Simulation summary

| crystal | symmetry | case | theory | remark | result | observed |
|---|---|---|---|---|---|---|
| Sr3Zn2O4I2 | I4/mmm | - | r²SCAN+rVV10 | - | G-modulus 29 GPa; E-modulus 72 GPa | - |
| Zr2CS MAX phase | P6_3/mmc | - | DFT-r2SCAN | - | ρ_calc 6.06 g/cm^3; formation energy with respect to competing phases -55 meV per atom; E_coh per atom 7.04 eV atom⁻¹; DOS at EF 0.18 per eV per atom | density 6.2 g/cm³ |
| ThCu2Ge2 | I4/mmm | - | DFT-r2SCAN | - | ΔEf -0.52 eV atom⁻¹ | - |
| K3Mn2SbO6 | C2/m | - | r²SCAN+U | - | ΔEf -1.88 eV atom⁻¹ | - |
| Be2BO2(BO3) | Ima2 | - | DFT-r2SCAN | - | ρ_calc 2.61 g/cm^3; E_coh per atom 6.54 eV atom⁻¹ | - |
| SrNi2O4Br | P2_1/m | - | DFT-r2SCAN | the magnetic order is undecided | highest magnetic moment on any atom 0.81 μ_B; volume magnetization μ0M 0.09 T; ferromagnetic stabilization energy relative to the lowest competing magnetic order 0.0 meV per magnetic atom | - |
| CaPt(CN)2 | Amm2 | compare: mixture | LDA against the same mixture | - | formation energy with respect to competing phases (LDA) 351 meV per atom | - |
| MnS2 | Pa-3 | - | DFT-PBE | - | net magnetization 0.33 μB per atom | - |
| Li2Co3SbO8 | R-3m | - | r²SCAN+U | - | ρ_calc 5.38 g/cm^3; formation energy with respect to competing phases 9 meV per atom | - |
| LiPtAu2O4 | C2/m | - | DFT-r2SCAN | - | net magnetization 0.00 μB per atom | - |
| Rb3Ba2BiI4 | P6_3/mmc | - | DFT-r2SCAN | - | ΔEf -1.66 eV atom⁻¹ | - |
| Y2Co2I | P63/mmc | - | DFT-r2SCAN | the magnetic order is undecided | net magnetization 0.56 μB per atom | - |